First-principles data

bare Mo(110) substrate, ordered monolayer of the sulfonic acid C12H26O3S (R-SO3H → RSO3* + ½ H2, R = dodecyl) | rev-vdW-DF2 (remark: this kind of calculation missed its lab check) | most favourable monolayer density in terms of energy per molecule (of 3.58, 4.09 and 4.77) 4.77 molecules/nm²
adsorbate-free α-Al2O3(0001), ordered monolayer of the phosphonic acid C11H25O4P (R-PO(OH)2 → RPO3H* + H*, R = 11-hydroxyundecyl, H* on a surface anion) | optB88-vdW on rev-vdW-DF2 geometries (remark: this kind of calculation missed its lab check; at one density or more, protons moved, so the layer isn't quite the equation's product; at one density or more, includes a rearrangement of the surface) | most favourable monolayer density in terms of energy per molecule (of 2.56, 3.41 and 5.11) 2.56 molecules/nm²
bare (-111) surface of the monoclinic polymorph of HfO2, ordered monolayer of the sulfonic acid C8H18O3S (R-SO3H → RSO3* + H*, R = octyl, H* on a surface anion) | r²SCAN+rVV10 on rev-vdW-DF2 geometries (remark: this kind of calculation missed its lab check) | surface density that minimises the energy per molecule, of the two values 2.29 and 4.58 2.29 molecules/nm²
pristine Cu2O(111), ordered monolayer of the sulfonic acid C10H5F17O3S (R-SO3H → RSO3* + H*, R = 1H,1H,2H,2H-perfluorodecyl, H* on a surface anion) | rev-vdW-DF2 (remark: this kind of calculation missed its lab check; a non-stoichiometric surface may be more stable; at one density or more, includes a rearrangement of the surface) | most favourable monolayer density in terms of energy per molecule (of 1.61, 2.15 and 3.23) 3.23 molecules/nm²
bare Cu(111), ordered monolayer of the sulfonic acid C6H6O3S (R-SO3H → RSO3* + ½ H2, R = phenyl) | r²SCAN+rVV10 on rev-vdW-DF2 geometries (remark: this kind of calculation missed its lab check) | most favourable monolayer density in terms of energy per molecule (of 3.64, 4.55 and 5.21) 4.55 molecules/nm²
bare Ru(0001) substrate, ordered monolayer of the carboxylic acid C11H5F17O2 (R-COOH → RCOO* + ½ H2, R = 1H,1H,2H,2H-perfluorodecyl) | optB88-vdW on rev-vdW-DF2 geometries (remark: this kind of calculation missed its lab check) | most favourable monolayer density in terms of energy per molecule (of 2.27, 2.65 and 3.17) 3.17 molecules/nm²
bare W(110), ordered monolayer of the amine C6H7N (R-NH2 → RNH2*, R = phenyl) | BEEF-vdW on rev-vdW-DF2 geometries (remark: this kind of calculation missed its lab check) | most favourable monolayer density in terms of energy per molecule (of 3.54, 4.04 and 4.72) 3.54 molecules/nm²
bare (001) surface of the monoclinic polymorph of WO3, ordered monolayer of the thiol C4H10S (R-SH → RS* + H*, R = butyl, H* on a surface anion) | rev-vdW-DF2 (remark: this kind of calculation missed its lab check; at one density or more, protons moved, so the layer isn't quite the equation's product) | surface density that minimises the energy per molecule, of the two values 1.84 and 3.69 3.69 molecules/nm²
bare Ag(111), ordered monolayer of the thiol C4H10S (R-SH → RS* + ½ H2, R = butyl) | optB88-vdW on rev-vdW-DF2 geometries (remark: this kind of calculation missed its lab check; without the metal adatoms that real thiolates bind) | most favourable monolayer density in terms of energy per molecule (of 3.97, 4.63 and 5.56) 3.97 molecules/nm²
bare (101) surface of anatase TiO2, ordered monolayer of the carboxylic acid C11H5F17O2 (R-COOH → RCOO* + H*, R = 1H,1H,2H,2H-perfluorodecyl, H* on a surface anion) | optB88-vdW on rev-vdW-DF2 geometries (remark: this kind of calculation missed its lab check) | most favourable monolayer density in terms of energy per molecule (of 2.07, 2.58 and 3.45) 2.58 molecules/nm²